Calculated properties

Calculations on orthorhombic Ca₂ZnAsP in Cmc2₁ with r2SCAN meta-GGA yield a C11 of 134 GPa, a C12 of 37.9 GPa, a C13 of 30.8 GPa, a C22 of 94.9 GPa, a C23 of 39.1 GPa and a C33 of 64.1 GPa.
Calculations on monoclinic InSb₃Te₆ in P2₁/m with r²SCAN+rVV10 yield an E above hull of 72 meV atom⁻¹, a cohesive energy of 2.73 eV atom⁻¹, a ρ of 6.06 g/cm³ and a formation energy per atom including spin-orbit coupling of -0.123 eV atom⁻¹.
Calculations on La7NiRh4 in Cm with r2SCAN meta-GGA yield an average volume per atom of 27.5 Å3/atom.
With r2SCAN meta-GGA, we obtain for Pt3Sn2Ge2 in C2/m an interband contribution to ε2 at 3 eV of 16 and an interband contribution to ε2 at 5 eV of 8.4.
Calculations on orthorhombic InNbTeO₅(TeO₃) in Pca2₁ with HSE06 hybrid DFT yield a calculated Eg of 3.97 eV.
With r²SCAN+rVV10, we obtain for Y6AgTe5 in C2/m a bulk modulus B of 60 GPa.
Calculations on monoclinic ZrPdZn₂ in P2₁/m with r2SCAN meta-GGA yield an unscreened plasma energy of the conduction electrons of 3.90 eV, a smallest principal Drude plasma energy ħω_p of 3.71 eV, a lowest plasmon frequency of 13.83 eV, a quasi-static Q_LSPR (−ε1/ε2) at 633 nm of 0.05, a total solar absorptance of an opaque surface of 39 % and a daylight transmittance of a 10 nm film of 24 %.
With r²SCAN shifted to the HSE06 gap, we obtain for CsAlSnF6 in Cm a refractive index in the long-wavelength limit of 1.55, a high-frequency dielectric constant ε∞ of 2.42, a refractive index at 589 nm of 1.57, a zero-frequency electronic birefringence Δn(0) of 0.027, a Δn(589 nm) of 0.027 and a constringence of 40.
With r2SCAN meta-GGA, we obtain for orthorhombic Zr₃Zn₃Al in Imm2 a Drude plasma energy ħΩ_p of 3.40 eV, a √⟨v_F²⟩ of 3.34 ×10⁵ m/s, an electrical resistivity times electron MFP of 16.5 ×10⁻¹⁶ Ω m², a minimum plasma frequency of 1.94 eV, a plasma frequency along the direction where it is highest of 4.80 eV and a ρλ along the most favorable axis of 8.72 ×10⁻¹⁶ Ω m².
Calculations on C11H16ClNO3 in P-1 with r²SCAN+rVV10 yield a Cl quadrupolar coupling constant CQ (absolute value) of 4.67 MHz and a highest-frequency Cl NQR line of 2.65 MHz.
Calculations on tetragonal La₂MnRh₄Ge₃ in P-4m2 with r2SCAN meta-GGA yield a ρ × λ (worst axis) of 38.8 ×10⁻¹⁶ Ω m².
Calculations on monoclinic CuPd₃O₈ in C2/m with r²SCAN+rVV10 yield a largest local spin moment inside an integration sphere of 0.42 Bohr magnetons.
With r2SCAN meta-GGA, we obtain for NdMgCu4 in F-43m (remark: metallic, and in good metals electrons carry most of the heat) a bulk-to-shear modulus ratio of 2.35, a longitudinal acoustic velocity of 4.51 km/s, a transverse speed of sound of 2.35 km/s, a mean sound velocity vm of 2.63 km/s, a Debye temperature of 311 K and an amorphous limit of the lattice thermal conductivity of 0.81 W m-1 K-1.
With r2SCAN meta-GGA, we obtain for orthorhombic HoNiC₂ in Amm2 a shear modulus of 108 GPa, a Young's modulus E of 269 GPa, a Poisson ratio (ν) of 0.24, a ρ of 8.67 g/cm³, a bulk modulus of elasticity of 164 GPa and an A^U of 0.39.
Calculations on orthorhombic BaAgScS₃ in Cmcm with r2SCAN meta-GGA yield a main component Vzz of the EFG tensor at Ag of -3.22 ×10²¹ V/m², a quadrupole asymmetry parameter for silver of 0.54, a main component Vzz of the EFG tensor at Ba of 4.14 ×10²¹ V/m², a quadrupole asymmetry parameter for barium of 0.35, a Ba quadrupolar coupling constant CQ (absolute value) of 23.6 MHz and a highest-frequency Ba NQR line of 12.1 MHz.
With r2SCAN meta-GGA, we obtain for PbZrO3 in Pba2 an energy separation ΔE to the next valence band of 0.00 eV.